DFT results

| Formula | Symmetry | Case | Functional | Remark | Surface energy [J/m²] | expt. |
|---|---|---|---|---|---|---|
| MgAl4SiAs6 | P-421m | (103) surface | r²SCAN | - | 0.8 | - |
| SrCoGa6 | P4/mmm | (101) surface, no spin | r²SCAN | - | 1.0 | - |
| (0 0 1)-oriented Sn₂Nb₂O₇ surface | C2/m | - | r²SCAN | - | 0.2 | - |
| vanadium (V) | Im-3m | (3 1 0) facet | r²SCAN | - | 2.7 | V (bcc, Im-3m): mean surface energy 2.5 J/m² |
| W23Re3GeAs | P4mm | (001) surface | r²SCAN | - | 0.6 | - |
| (3 0 1)-oriented Zr₄NbGe₃ surface | I4/mcm | - | r²SCAN | - | 1.9 | - |
| (01-18)-oriented Y₃HfN₄ surface | R-3m | - | r²SCAN | - | 1.2 | - |
| (1 0 0)-oriented C15 HfW₂ surface | Fd-3m | - | r²SCAN | - | 3.5 | - |
| Zr2S | Pnma | (610) surface | r²SCAN+rVV10 | - | 1.8 | - |
| (0001)-oriented LiTiTa₂N₄ surface | P-3m1 | another termination | r²SCAN | - | 1.3 | - |
| Ta5CN4 | Amm2 | (010) surface | r²SCAN | - | 3.1 | - |
| (2 1 0)-oriented Pt₃Ti₂Ta₂O₁₂ surface | Pn-3 | - | r²SCAN | may be polar | 1.0 | - |
| (0001)-oriented Ba₆Pd₅ surface | R-3 | - | r²SCAN | perhaps lowered by a distortion | 0.3 | - |
| (0 0 1)-oriented Mg₃Pt₅B surface | Pmc2₁ | - | r²SCAN | - | 1.6 | - |
| (1 0 0)-oriented ordered Cd₀.₂Zn₀.₈O surface | Pna2₁ | - | r²SCAN | - | 1.0 | - |
| (1 1 4)-oriented HfTe surface | I4₁md | - | r²SCAN+rVV10 | - | 1.4 | - |
| (0001)-oriented BaAl₂C₂ surface | P-3m1 | - | r²SCAN | - | 0.7 | - |
| (0 0 1)-oriented SmCuAl₃ surface | P4/nmm | - | r²SCAN | - | 0.7 | - |
| (1 0 0)-oriented NaCuAl₂Te₄ surface | I-4 | - | r²SCAN+rVV10 | - | 0.4 | - |
| (1 1 1)-oriented Cs₂Sn₂W₃O₁₂ surface | P2₁3 | - | r²SCAN | - | 0.3 | - |
| BiCuBr4 | I41/a | (100) surface | r²SCAN | - | 0.1 | - |
| (0001)-oriented Nb₄In₂C₃ surface | P-3m1 | - | r²SCAN+rVV10 | - | 1.1 | - |
| (2 2 1)-oriented NbTcOsAl surface | F-43m | - | r²SCAN | - | 3.0 | - |
| (1 -1 0)-oriented AuCd₁₆Ge₈Si₈P₃₁ surface | P1 | - | r²SCAN | - | 0.7 | - |